Calculated properties

detailed balance with unit sticking on RPBE//rev-vdW-DF2 gives CH3NH2 on Ni-terminated δ-Ni2Si(100), axes b < a < c (remark: the same calculation in rev-vdW-DF2 missed its lab check on binding energies) a desorption rate constant at 200 °C, log10(k/s⁻¹) of 8.2, a desorption rate constant at 300 °C, log10(k/s⁻¹) of 9.6 and a desorption rate constant at 400 °C, log10(k/s⁻¹) of 10.5.

r²SCAN ΔSCF on r²SCAN+rVV10 geometries gives a Si atom (in H4NSi3; bonded to 2 H and N, and to 2 Ir of the surface) of reacted trisilylamine (split into H4NSi3 (on Ir and O) and 5 × H (on Ir)) on O-covered Ir(111) (0.25 ML, fcc sites, 2×2) (adsorbate coverage of 0.98 per nm²) (remark: its lab check passed, but had no case like this; other products may be lower) a Si 2p3/2 binding energy (referenced to the Fermi level, calibrated to one measured line) of 99.99 eV.

rev-vdW-DF2 gives the band of the antisymmetric Si-N stretch of NH bonded to two Si (mixed with the bend of NH bonded to two Si; motion of the slab's own bonds; 9 modes per cell) on β-Si3N4(0001) with 6.0 F and 6.0 NH per nm² (1.5 nm² supercell) (remark: not checked against measurements) an IIR per cell (E ⊥ surface) of 15 km/mol.

a mean-field microkinetic model on r²SCAN+rVV10//rev-vdW-DF2 (worse than guessing on published processes) gives WSi2 thermal ALD with alternating WBr5 and Si3H8 pulses, WBr5 first, on Si-terminated tetragonal WSi2(112) (doses: 10 Pa for 2 s then 100 Pa for 10 s, with 5 s purges) (remark: this model missed its lab check; growth from the precursor alone may be false; some by-products' volatility is assumed; saturation is unsure, as dense layers rebuild the surface; no growth of WSi2; that may be false, as this functional puts deposition too far uphill; the amount may depend on the film's assumed reach) a net GPC (Si, 300 °C) of -0.23 atoms/nm² and a net GPC (W, 300 °C) of -0.12 atoms/nm².

transition-state theory with Eckart tunneling on ωB97M-V//ωB97X-D3(BJ) predicts that the gas-phase reaction Si(OCH3)3(CH2CH2CH3) + HOSiH2OSiH2OH → Si(OCH3)2(CH2CH2CH3)(OSiH2OSiH2OH) + CH3OH (second reactant: a molecular model of a pair of neighbouring silanols; surface modeled: silica) (remark: not checked against measurements; a proton relay through the neighboring OH wasn't searched, and can be far lower) has a base-10 logarithm of the high-pressure-limit probability of reaction per collision at 100 °C of -15.8, a base-10 logarithm of the high-pressure-limit probability of reaction per collision at 200 °C of -14.2, a base-10 logarithm of the high-pressure-limit probability of reaction per collision at 300 °C of -13.2 and a base-10 logarithm of the high-pressure-limit probability of reaction per collision at 400 °C of -12.4.

vdW-DF2 predicts that AsH3 adsorbed on the clean NiSi(010) surface, indexed in the Pnma setting with b shortest (intact molecule, surface coverage 0.89 nm^-2) (remark: the thin slab distorts; the surface is metastable, as it has a lower form; at best metastable, as a reacted form is lower in r2SCAN+rVV10) has a shortest bond from adsorbate As to surface Ni of 2.51 angstrom.

r2SCAN predicts that an O atom (neighbours Zn at 1.89 Å (which has 4 O), Ga at 1.93 Å (3 O), Zn at 2.10 Å (4 O), Zn at 2.11 Å (5 O); 3.66 Å from the defect) at an O vacancy holding one H (charge 0; as H on metal; the missing O was bonded to 2 Ga and 1 Zn; nearest metals Ga at 1.8 Å, Zn at 2.0 Å, Ga at 2.4 Å, Zn at 2.5 Å and Zn at 3.1 Å) in amorphous indium gallium zinc oxide with an atomic ratio of In:Ga:Zn = 1:3:6 (remark: a learned potential made the glass; it may ionize in a larger cell; this form is never the stable one in HSE06) has a s-projected atomic spin population (PAW sphere) of 0.006 electrons and a p-orbital spin population in the atom's PAW sphere of 0.061 electrons.

B2GP-PLYP-D3(BJ)//ωB97X-D3(BJ) gives the gas-phase dissociation SeCl(OMe) → SeCl + OCH3 (remark: not checked against measurements) a BDE(0 K) of 2.32 eV.

HSE06 + Boltzmann transport with a constant mean free path gives CaCu2O7Sr2Tl (P4/mmm) (crystal structure from r2SCAN) (remark: the same calculation in r2SCAN missed its lab check; a component's sign depends on the scattering that is assumed; so anisotropic that a polycrystal's value can lie far from the mean; numerically unsure, as it hardly conducts in one direction) an ordinary Hall coefficient R0 at 295 K in a weak field parallel to a (negative for electron-like carriers) of -25.2 ×10⁻¹⁰ m³/C, an ordinary weak-field Hall coefficient at 295 K with the field along the c axis (negative for electron-like carriers) of -0.498 ×10⁻¹⁰ m³/C and an ordinary ⟨RH⟩ (295 K, B → 0, orientation average) of -17.0 ×10⁻¹⁰ m³/C.

r2SCAN predicts that an In atom (bonded to 7 O; to 6 O without the defect; 3.81 Å from the defect) at an O vacancy (charge 0; the missing O was bonded to 3 In; nearest metals In at 1.9 Å, In at 2.0 Å, In at 2.3 Å, In at 3.5 Å and In at 3.8 Å) in amorphous indium gallium zinc oxide with an atomic ratio of In:Ga:Zn = 10:1:1 (remark: such values missed their lab check, which had only other elements; a learned potential made the glass; it may ionize in a larger cell; the sign means little, as η is near 1) has a C_Q(¹¹⁵In) of 144 MHz and a quadrupolar asymmetry parameter ηQ of 0.96.

ωB97M-V//ωB97X-D3(BJ) gives gaseous HfOBr (name: bromooxohafnium) a positive-ion energy change on relaxing from the neutral's geometry of -0.12 eV and an anion relaxation energy (E_relaxed − E_neutral geometry) of -0.08 eV.

PBE0-D3(BJ)/SMD//B3LYP-D4 gives the Si–Si cleavage step in silicon wet etching by aqueous OH⁻ with N(CH3)4⁺ (cluster model SiH(SiH3)2-SiH3) (microsolvated by 3 additional H2O, c(preassociated etchant) = 1 mol/L, associative path) (remark: this method missed its lab check; the change with temperature is unreliable) a log10 of the per-bond transition state theory rate in s⁻¹ at 80 °C with 1 M preformed etchant complex of 2.5.

r²SCAN+rVV10//rev-vdW-DF2 predicts that the reaction Al(Me-amd)Cl2* → AlCl2* + Me-amd* on Al-terminated RuAl(100) (Me-amd: N,N'-dimethylacetamidinate) (remark: the same calculation in rev-vdW-DF2 missed its lab check) has an activation energy from the adsorbed reactant of 1.76 eV and an ETS − E(gas-phase reactant) of -0.71 eV.

r2SCAN gives a Ga atom (bonded to 4 O; 3.01 Å from the defect) at interstitial H (charge +1; as a hydroxyl; nearest metals Zn at 2.3 Å, Zn at 2.4 Å, Zn at 2.4 Å, In at 2.5 Å and Ga at 3.0 Å) in amorphous indium gallium zinc oxide with an atomic ratio of In:Ga:Zn = 4:2:3 (remark: not checked against measurements; a learned potential made the glass; without the cell's charged background, about 0.2 eV higher per unit of positive charge; with the core hole its sign may differ) an initial-state Ga 1s binding energy relative to the average for gallium in the defect-free film of 0.36 eV and an initial-state Ga 1s core-level binding energy shift relative to the same atom in the defect-free structure of 0.10 eV.

RPBE//rev-vdW-DF2 gives the reaction CH2CHCCH2O* + O* → CHCHCCH2O* + OH* on the Ru(10-15) surface (remark: not checked against measurements) a reaction energy with each species adsorbed separately of 0.05 eV.

ωB97M-V//ωB97X-D3(BJ) predicts that bond cleavage in gaseous SnBrI⁻ yielding SnI⁻ and a neutral Br atom (remark: not checked against measurements) has a reaction energy for dissociation at 0 K of 3.55 eV.